Computed values

Ba-substituted Pbca ZrO2 (antipolar orthorhombic), Ba/(all cations) = 3.12%, compensating O vacancy site fraction = 1.56%, coherent with the (111) plane of the polar phase at +2% biaxial strain, in its own most stable orientation, one SQS supercell (Zr31BaO63) | r2SCAN+rVV10 | volume per cation site 34.98 Å³ | mean of the two in-plane normal stresses (positive in tension) 7.2 GPa
wurtzite AlN with B on 8.33% of the cation sites, (0001) film at -3% biaxial strain, one quasi-random Al44B4N48 cell, uniform polarization reversal through the layered hexagonal structure | r2SCAN+rVV10 | transition-state volume per cation 19.08 Å³ | c/a ratio in the transition-state geometry 1.683 | theoretical band gap (at the transition state) 4.4 eV
wz-GaN:Mg,Si with 12.5% Mg and 12.5% Si as percentages of all cation sites, cell relaxed to zero stress, single Ga36Mg6Si6N48 SQS, all units switched together via the layered hexagonal phase | r2SCAN+rVV10 | transition-state volume per cation 21.62 Å³ | c/a ratio in the transition-state geometry 1.376 | theoretical band gap (at the transition state) 1.9 eV
wz-GaN:Sr,Hf with 12.5% Sr and 12.5% Hf as percentages of all cation sites, fully relaxed Ga36Sr6Hf6N48 supercell, one special quasi-random structure | r2SCAN+rVV10 | volume per cation site 25.49 Å³ | c/a ratio 1.595 | ū (cell-averaged internal parameter) 0.3824
polar orthorhombic (Pca21) ZrO2 with Sc on 6.25% of the cation sites and F on 3.12% of the anion sites, σ = 0, one Zr30Sc2O62F2 SQS supercell, coherent polarization reversal with polar/spacer layer exchange | r2SCAN+rVV10 (remark: the band's highest image may be no saddle; another path to the same state is lower) | transition-state volume per cation 36.55 Å³ | theoretical band gap (at the transition state) 5.0 eV
tetragonal (P42/nmc) ZrO2 with Y on 6.25% of the cation sites and compensating vacancies on 1.56% of the O sites, with the dopants filling adjacent cation planes in turn, normal to the polar phase's b axis, stress-free, Zr30Y2O63 cell | r2SCAN+rVV10 | volume per cation site 33.72 Å³
Y-substituted wurtzite AlN (16.7% cation-site substitution), (0001) film, in-plane biaxial strain -1%, a single quasi-random Al40Y8N48 configuration | r2SCAN+rVV10 | volume per cation site 22.57 Å³ | c/a ratio 1.603 | ū (cell-averaged internal parameter) 0.3830 | mean of the two in-plane normal stresses (positive in tension) -3.7 GPa
La-substituted wurtzite Al0.75Sc0.25N (8.33% cation-site substitution), (0001) film biaxially strained by +3%, one Al32Sc12La4N48 SQS, P reversal in 48 f.u., lowest path found, path unconstrained | r2SCAN+rVV10 | transition-state volume per cation 24.35 Å³ | c/a ratio in the transition-state geometry 1.443 | theoretical band gap (at the transition state) 2.8 eV